Simulation summary

compound & space group & case & method & remark & result \\
\hline
MgP4O11 & P21/c & holes & r²SCAN with spin–orbit coupling & The holes are so heavy that they may hop rather than move in bands, which the calculation assumes & Seebeck coefficient at 900 K and a carrier concentration of 1e+18 cm⁻³ 793 uV/K; Seebeck coefficient at 900 K and a carrier concentration of 1e+19 cm⁻³ 594 uV/K; Seebeck coefficient at 900 K and a carrier concentration of 1e+20 cm⁻³ 395 uV/K; Seebeck coefficient at 900 K and a carrier concentration of 1e+21 cm⁻³ 191 uV/K \\
Ir2In3 & No. 71 & 193Ir Mössbauer effect & r²SCAN & - & Ir quadrupole splitting -2.03 mm/s; main component V_zz of the EFG tensor at Ir -13.2 ×10²¹ V/m²; η_Q(Ir) 0.09 \\
Mg4Ir2In5 & No. 10 & 193Ir Mössbauer effect & r²SCAN & - & Ir quadrupole splitting -0.80 mm/s; main component V_zz of the EFG tensor at Ir -5.09 ×10²¹ V/m²; η_Q(Ir) 0.36 \\
cubic C(100) on top of cubic AgBr(100) & - & - & r²SCAN+rVV10 with HSE06 band edges & - & valence band lineup (C measured from AgBr) -1.33 eV; conduction band lineup (C measured from AgBr) 2.03 eV \\
Cs3Al2Sb3 & No. 11 & substitutional Cr on the Al site & DD-RSH-CAM & - & trap level E_t − E_v (+1/0) 0.16 eV; trap depth E_c − E_t (+1/0) 1.30 eV; trap level E_t − E_v (0/-1) 0.45 eV; trap depth E_c − E_t (0/-1) 1.00 eV; trap level E_t − E_v (-1/-2) 1.42 eV; trap depth E_c − E_t (-1/-2) 0.03 eV \\
Ca2Pd4AuAs3 & P-4m2 & - & r²SCAN & - & main component V_zz of the EFG tensor at Au 4.37 ×10²¹ V/m²; η_Q(Au) 0.00 \\
La4Au2N & I4/mmm & 197Au Mössbauer spectrum & r²SCAN & - & Au quadrupole splitting 4.12 mm/s; main component V_zz of the EFG tensor at Au 38.8 ×10²¹ V/m²; η_Q(Au) 0.00 \\
hexagonal YPdAl & No. 189 & neutral Y vacancy, yttrium-rich environment & r²SCAN & ends as Al on Y's site beside a vacancy of Al & change in net magnetisation 0.0 μB \\
FeAu4 & No. 87 & - & r²SCAN with spin–orbit coupling & - & Fe orbital magnetic moment (spin quantization axis along [−0.02 −0.50 1]) 0.001 μB; Au orbital magnetic moment (spin quantization axis along [−0.02 −0.50 1]) 0.011 μB; Fe orbital magnetic moment (spin quantization axis along [1 0.07 0.15]) 0.006 μB; Au orbital magnetic moment (spin quantization axis along [1 0.07 0.15]) 0.008 μB \\
Cr2Co9Ni & No. 123 & - & r²SCAN with spin–orbit coupling & - & magnetocrystalline anisotropy energy per unit volume -0.23 MJ/m³; anisotropy energy E_ani -0.016 meV per magnetic atom \\
La5Pt2Au2 & Cmce & 197Au Mössbauer spectrum & r²SCAN & - & Au quadrupole splitting 1.91 mm/s; main component V_zz of the EFG tensor at Au 15.7 ×10²¹ V/m²; η_Q(Au) 0.97 \\
La6IrP2Se3 & C2/m & - & r²SCAN+rVV10 & - & main component V_zz of the EFG tensor at Ir 21.1 ×10²¹ V/m²; η_Q(Ir) 0.45; Ir quadrupolar coupling constant C_Q (absolute value) 415 MHz; max. NQR freq. (Ir) 215 MHz \\
monolayer PbI2 on TiTe2 & - & - & r²SCAN+rVV10 with HSE06 band edges & this method failed a lab check: a barrier's change between two contacts, against spectra & electron barrier height 0.658 eV \\
L12 ErPt3 & - & - & r²SCAN & - & main component V_zz of the EFG tensor at Pt -9.32 ×10²¹ V/m²; η_Q(Pt) 0.00 \\
Ir2CuInB & No. 123 & 193Ir Mössbauer effect & r²SCAN & - & Ir quadrupole splitting -4.14 mm/s; main component V_zz of the EFG tensor at Ir -25.6 ×10²¹ V/m²; η_Q(Ir) 0.55 \\
Y8AuGe5 & No. 82 & - & r²SCAN & - & main component V_zz of the EFG tensor at Au -39.8 ×10²¹ V/m²; η_Q(Au) 0.00; Au quadrupolar coupling constant C_Q (absolute value) 527 MHz; max. NQR freq. (Au) 263 MHz \\
Fe3ZnC & No. 166 & - & r²SCAN with spin–orbit coupling & - & magnetocrystalline anisotropy energy per unit volume 1.51 MJ/m³; anisotropy energy E_ani 0.18 meV per magnetic atom \\
Fe3Pt2 & No. 139 & - & r²SCAN with spin–orbit coupling & - & Pt orbital moment for magnetization along the c axis 0.087 μB; orbital moment μ_L of Pt for spins parallel to the a axis 0.088 μB \\
Ba2Sn3O8 & No. 12 & substitutional Cl on the O site, Wyckoff position 4i (0.4, 0, 0.52), at the chemical potential limit that most favours the defect & r²SCAN with HSE06 band edges & further charges may be stable & defect formation energy at the valence band maximum (q = +1) -1.65 eV \\
ReRh2Pt2 & I4/mmm & - & r²SCAN & - & main component V_zz of the EFG tensor at Pt 2.43 ×10²¹ V/m²; η_Q(Pt) 0.00 \\
Hf2ZrTaFe8 & No. 156 & - & r²SCAN with spin–orbit coupling & - & magnetocrystalline anisotropy energy per unit volume 0.11 MJ/m³; anisotropy energy E_ani 0.015 meV per magnetic atom \\
BaAg2SnS4 & No. 23 & - & r²SCAN & - & root-mean-square displacement of tin atoms along a at 298 K 0.099 Å; b-axis RMS displacement of Sn at 298 K 0.109 Å; rms thermal displacement of Sn atoms parallel to c at 298 K 0.108 Å; root-mean-square displacement of sulfur atoms along a at 298 K 0.112 Å; b-axis RMS displacement of S at 298 K 0.117 Å; rms thermal displacement of S atoms parallel to c at 298 K 0.127 Å \\
Ca2Pd3GaGe4 & No. 115 & - & r²SCAN & - & elastic constant C44 10.4 GPa \\
AgAsO3 & No. 12 & - & GW (G0W0 from r²SCAN) & - & computed direct gap E_g^dir 2.60 eV; Z_VBM 0.77; QP weight at the CBM 0.82; computed energy gap including spin-orbit interaction 2.58 eV; computed minimum vertical band gap in the presence of SOC 2.58 eV \\
LuFeO3 & P63cm & - & r²SCAN & - & θ_CW -983 K \\
BaCaMg2Pd & No. 123 & - & r²SCAN & - & main component V_zz of the EFG tensor at Ba -2.00 ×10²¹ V/m²; η_Q(Ba) 0.00; Ba quadrupolar coupling constant C_Q (absolute value) 11.4 MHz; max. NQR freq. (Ba) 5.70 MHz \\
CsAu3S2 & P-3m1 & 197Au Mössbauer spectrum & r²SCAN+rVV10 & - & Au quadrupole splitting -5.00 mm/s; main component V_zz of the EFG tensor at Au -47.0 ×10²¹ V/m²; η_Q(Au) 0.14 \\
PtN2S2 & No. 12 & - & r²SCAN with spin–orbit coupling & - & intrinsic carrier concentration n_i at T = 900 K 8.2e+15 cm⁻³ \\
Zn4B6O13 & No. 217 & calculated at 300 K & r²SCAN & - & median group velocity of heat-carrying phonons 4.3 km s⁻¹ \\
CaPtCuSi2 & No. 119 & - & r²SCAN & - & main component V_zz of the EFG tensor at Pt -2.25 ×10²¹ V/m²; η_Q(Pt) 0.00 \\
21R-SiC & R3m & holes & HSE06 with spin–orbit coupling & - & (PF/τ)_max (900 K) 58 ×10¹⁰ W/(m K² s) \\
AgAuGa2Te4 & No. 82 & 197Au Mössbauer effect & r²SCAN+rVV10 & - & Au quadrupole splitting 0.44 mm/s; main component V_zz of the EFG tensor at Au 4.16 ×10²¹ V/m²; η_Q(Au) 0.00 \\